{"formula": "AgInSiSe4", "sg": "I-4", "xc": "r²SCAN and r²SCAN+rVV10", "ordinary refractive index": 2.670, "refractive index for light polarized along the c axis": 2.651}